DFT results

Crystal; System; Functional; Remark; Result
flake-C10 adsorbed on Ir(111); flake-C10: two fused rings of six bare carbon atoms; optB88-vdW//rev-vdW-DF2; the same calculation in rev-vdW-DF2 missed its lab check; formation energy w.r.t. CH4(g) + H2(g) 17.94 eV
SiClOC(CH3)(CHC(CH3)(O)) adsorbed on Si-terminated MnP-type RhSi(011) (axes b < a < c); -; optB88-vdW//rev-vdW-DF2; the same calculation in rev-vdW-DF2 missed its lab check; formation energy with gas-phase CH4, H2O, SiH4, HCl and H2 molecules as reference 0.95 eV
incoming O atom adsorbed on Mo(110) with 12.5 CO per nm² already on the surface; lateral cell area: 1.12 nm²; RPBE//rev-vdW-DF2; the same calculation in rev-vdW-DF2 missed its lab check on clean surfaces; "formation energy w.r.t. H2O(g) + H2(g) -0.04 eV; change in adsorbate binding energy from the clean surface (positive = weakened, negative = strengthened) 1.36 eV"
CNC(CH3)NC on the (10-15) surface of ruthenium; -; r²SCAN+rVV10//rev-vdW-DF2; the same calculation in rev-vdW-DF2 missed its lab check; energy of formation from CH4(g), NH3(g) and H2(g) 4.64 eV
N_O in amorphous In-Ga oxide (In:Ga = 1:2); for EF at the conduction band minimum and ½N2 and ½O2 reservoirs, at the oxygen site formerly bound to gallium at 1.94 and 1.97 Å and indium at 2.19 Å; DD-PBE0; "a learned potential made the glass; not checked against measurements, and a related check on crystals missed; a single hole may be bound too weakly; one site in one model"; ΔEf (charge 0) 4.74 eV
BBB* on Si-terminated IrSi(011) (setting with b < a < c); -; rev-vdW-DF2; this method missed its lab check; formation energy w.r.t. BH3(g) + H2(g) -1.66 eV
Ti(C6H6) on the mixed nitrogen/titanium-terminated TiN (100) surface; -; rev-vdW-DF2; this method missed its lab check; ΔEf (vs. Ti(s), CH4(g), H2(g)) 6.15 eV
Ti(CH3)Cl2 on the γ-TiAl(110) surface terminated by Al; -; optB88-vdW//rev-vdW-DF2; the same calculation in rev-vdW-DF2 missed its lab check; formation energy taking Ti(s), CH4(g), HCl(g) and H2(g) as the reference states -3.67 eV
SiCl3 surface species on a Mo3Si(110) slab with silicon termination; -; rev-vdW-DF2; this method missed its lab check; energy of formation from HCl(g), SiH4(g) and H2(g) -3.73 eV
O_i defect in amorphous In-Ga-Zn oxide, cation ratio In:Ga:Zn = 10:1:1; at a site where it rests at charge 0 as a peroxide ion, with O bonded to In at 2.29 Å, In at 2.37 Å, and O bonded to Zn at 2.07 Å, In at 2.18 Å, In at 2.30 Å, Fermi level at the conduction band minimum, against ½O2; HISS; "a learned potential made the glass; not checked against measurements, and a related check on crystals missed; a single hole may be bound too weakly; one site in one model"; ΔEf (charge -1) -0.07 eV
interstitial H in the GeO2/Ge(001) interface region; 1.7 Å into the amorphous GeO2 from interface 1, bonded to 1 O at charge +1, bonded to 1 H at charge -1, Fermi level at the VBM of Ge, against H2 molecules; HISS; "one site in one model; the H stays a proton, with its electrons on the stack's own atoms; not checked against measurements"; ΔEf, charge state 0 0.82 eV
N occupying the oxygen site in amorphous 5:1:6 In-Ga-Zn oxide; original site bonds O–Ga 1.83 Å, O–Zn 1.90 Å, O–In 2.20 Å, EF = E_CBM, chemical potentials from ½N2 and ½O2; HSE06; "a learned potential made the glass; not checked against measurements, and a related check on crystals missed; a single hole may be bound too weakly; one site in one model"; ΔEf (charge 0) 4.35 eV